First-principles data

When a (100)-oriented film of Au₂Ag₃ (about 10 Å thick, with Zn for the outermost Ag) is calculated with HSE06 hybrid DFT, the density of states N(E) averaged over approximately EF ± 0.2 eV is 0.298 states/eV per atom.
We ran DFT-LDA on a (11-20)-oriented film of ordered K₀.₅Na₀.₅GeAs (about 8 Å thick, with In for the outermost Na) and found that its ionisation energy is 3.39 eV.
We ran SOGGA on a (11-20)-oriented PbMn₂Cl₆ surface [P-31m] (9.7 Å film) (remark: doubtful: it includes the strain energy of another functional's geometry) and found that its specific surface energy is 0.23 J m-2.
When V₁₀Mn [C2/m] is calculated with DFT (PBEsol) (remark: without LO-TO splitting), the highest optical phonon frequency at Γ is 278 cm-1.
We ran HSE06 hybrid DFT on C replacing Ge (site 1 of 2) in GeSe₂ [Fdd2] (1 in 12) and found that its calculated maximum gap around the Fermi energy is 2.242 eV and its calculated energy gap between occupied and unoccupied states is 2.242 eV. In the lab, undoped GeSe2 (amorphous) shows an optical gap of 2.24 eV (298 K, approximate).
We ran HSE06 hybrid DFT on a (100)-oriented Au₂In surface [Cmc2₁] (8.8 Å film) and found that its calculated energy band gap is 0.00 eV.
We ran PBEsol+SOC on HfCoAl2 [P4/mmm] and found that its density of states N(E) averaged over approximately EF ± 0.4 eV is 0.673 states/eV per atom, its maximum site-projected spin moment is 0.415 Bohr magnetons and its magnitude of the largest atomic orbital magnetic moment is 0.019 Bohr magnetons.
When a (111)-oriented L12 Pt₃Sn surface (9.3 Å film) is calculated with r2SCAN+SOC, the density of states N(E) averaged over approximately EF ± 0.2 eV is 0.739 states/eV per atom.
When a (10-10)-oriented TaAu₅ surface [P-62m] (12.8 Å film) is calculated with HSE06 hybrid DFT, the density of states N(E) averaged over approximately EF ± 0.2 eV is 0.442 states/eV per atom.
When Ca₂ZnO₃ [Immm] is calculated with HSE06 hybrid DFT, the calculated maximum gap around the Fermi energy is 4.432 eV and the calculated energy gap between occupied and unoccupied states is 4.432 eV.
When a (101)-oriented Pd₃Al surface [I4/mcm] (8.9 Å film) is calculated with r2SCAN+SOC (remark: doubtful: it includes the strain energy of another functional's geometry), the specific surface energy is 1.55 J m-2.
When CoPd₃Se₆ [R-3] is calculated with r2SCAN meta-GGA, the atomic volume is 19.7 A^3/atom.